Calculated properties

Nb3Se2 [I4/mmm], two-dimensional structure, 1L | HSE06+D3(BJ) | electronic DOS in a window of about ±0.2 eV centered on the Fermi energy 0.281 states/eV per atom
Au8Sn [I4/mmm] | HSE (remark: doubtful) | electronic DOS in a window of about ±0.2 eV centered on the Fermi energy 0.236 states/eV per atom
TiGa2 [I41/amd], (001) surface, 6.0 Å film | GGA-PBEsol (remark: doubtful) | electronic DOS in a window of about ±0.2 eV centered on the Fermi energy 0.473 states/eV per atom
(110) RuPdAs surface [F-43m], d_slab = 10.1 Å | GAM | electronic DOS in a window of about ±0.2 eV centered on the Fermi energy 0.649 states/eV per atom
Ba5AgZn4 [P4/mmm] | BEEF-vdW | electronic DOS in a window of about ±0.2 eV centered on the Fermi energy 0.888 states/eV per atom
Ba3Al2GeSi, (100)-oriented film, thickness ≈ 11 Å, indices referred to the ordered cell | r²SCAN | electronic DOS in a window of about ±0.2 eV centered on the Fermi energy 0.827 states/eV per atom
CaAgGe2, (010)-oriented film, slab thickness of about 8 Å, indexed in the ordered cell, Ag atoms nearest the surface replaced with Au | HSE | electronic DOS in a window of about ±0.2 eV centered on the Fermi energy 0.389 states/eV per atom
ScHfRhCo [F-43m] | HISS | electronic DOS in a window of about ±0.2 eV centered on the Fermi energy 0.267 states/eV per atom | spin polarisation of the electronic states near the Fermi level 77.36 % | largest atomic spin magnetic moment 1.711 μ_B
Cs2NaTiCl6 [Fm-3m], (110) surface, 7.3 Å film | LDA | electronic DOS in a window of about ±0.2 eV centered on the Fermi energy 0.733 states/eV per atom | spin polarisation of the electronic states near the Fermi level 100 % | largest atomic spin magnetic moment 0.897 μ_B
Y3CoTe [P21/m] | r²SCAN | electronic DOS in a window of about ±0.2 eV centered on the Fermi energy 0.704 states/eV per atom
(10-11) Au2Ni3Sn2 surface [R-3m], d_slab = 11.0 Å | HSE | electronic DOS in a window of about ±0.2 eV centered on the Fermi energy 0.402 states/eV per atom
(001) SrCuMnTe3 surface [P21/m], d_slab = 9.0 Å | HSE | electronic DOS in a window of about ±0.2 eV centered on the Fermi energy 0.348 states/eV per atom | spin polarisation of the electronic states near the Fermi level 80.17 % | largest atomic spin magnetic moment 4.522 μ_B
(11-20) Ta2WN3 surface [P-6m2], d_slab = 4.4 Å | r²SCAN+SOC | electronic DOS in a window of about ±0.2 eV centered on the Fermi energy 0.768 states/eV per atom
MgCu3Zn2, (10-10)-oriented film, thickness of about 11 Å, with substitution of the outermost Cu by Ni | GGA-PBEsol | electronic DOS in a window of about ±0.2 eV centered on the Fermi energy 0.411 states/eV per atom
(001) MnFe3Ni2 surface [C2/m], d_slab = 15.6 Å | GGA-PBEsol (remark: doubtful) | electronic DOS in a window of about ±0.2 eV centered on the Fermi energy 1.029 states/eV per atom | spin polarisation of the electronic states near the Fermi level -11.31 % | largest atomic spin magnetic moment 3.443 μ_B
Mn2Ge [P63/mmc], (10-10) surface, 7.1 Å film | r²SCAN | electronic DOS in a window of about ±0.2 eV centered on the Fermi energy 0.658 states/eV per atom | spin polarisation of the electronic states near the Fermi level -30.13 % | largest atomic spin magnetic moment 3.924 μ_B
(100) LaZnAl surface [Imm2], d_slab = 6.9 Å | r²SCAN | electronic DOS in a window of about ±0.2 eV centered on the Fermi energy 0.779 states/eV per atom
Nb3CN2 [P-62m], (10-10) surface, 13.3 Å film | N12 | electronic DOS in a window of about ±0.2 eV centered on the Fermi energy 0.575 states/eV per atom
(100) HfNb3CN2 surface [Imm2], d_slab = 11.0 Å | LDA | electronic DOS in a window of about ±0.2 eV centered on the Fermi energy 0.526 states/eV per atom
(100) CrRu2 surface [C2/m], d_slab = 18.5 Å | LDA | electronic DOS in a window of about ±0.2 eV centered on the Fermi energy 1.085 states/eV per atom
Pt2Cu [P63/mmc], (0001) surface, 13.2 Å film | HSE (remark: doubtful) | electronic DOS in a window of about ±0.2 eV centered on the Fermi energy 0.608 states/eV per atom
(10-10) CaCu2Si surface [R-3m], d_slab = 4.7 Å | LDA | electronic DOS in a window of about ±0.2 eV centered on the Fermi energy 0.590 states/eV per atom
BaPtAuBi2 [P21/m] | r²SCAN+SOC | electronic DOS in a window of about ±0.2 eV centered on the Fermi energy 0.325 states/eV per atom
(101) Sr4SnP surface [P4/mmm], d_slab = 4.4 Å | r²SCAN | electronic DOS in a window of about ±0.2 eV centered on the Fermi energy 0.626 states/eV per atom
CoAu2CuSn4 [P3m1] | GGA-PBEsol | electronic DOS in a window of about ±0.2 eV centered on the Fermi energy 0.436 states/eV per atom | Voigt–Reuss–Hill shear modulus 36.15 GPa | modulus of elasticity (Hill average) 97.21 GPa | C11 137.1 GPa | C12 90.96 GPa | C13 80.00 GPa
TaPt2SSe5 [Cm] | rVV10 | electronic DOS in a window of about ±0.2 eV centered on the Fermi energy 0.507 states/eV per atom
Hf2Zn3, (001) film, about 8 Å thick, with In for the outermost Zn | r²SCAN | electronic DOS in a window of about ±0.2 eV centered on the Fermi energy 0.579 states/eV per atom
(110) Rh5Pt surface [P4/mmm], d_slab = 5.7 Å | r²SCAN | electronic DOS in a window of about ±0.2 eV centered on the Fermi energy 1.511 states/eV per atom
PdBr3 [C2/m] | rVV10 | electronic DOS in a window of about ±0.2 eV centered on the Fermi energy 0.903 states/eV per atom
RuPt [R-3m], (10-11) surface, 7.0 Å film | r²SCAN | electronic DOS in a window of about ±0.2 eV centered on the Fermi energy 1.158 states/eV per atom
(10-10) Cu5In surface [P-62m], d_slab = 4.0 Å | SG4 | electronic DOS in a window of about ±0.2 eV centered on the Fermi energy 0.364 states/eV per atom
W3GeSi5, (110)-oriented film, thickness of about 9 Å, with substitution of the outermost Ge by Sn | HSE | electronic DOS in a window of about ±0.2 eV centered on the Fermi energy 0.315 states/eV per atom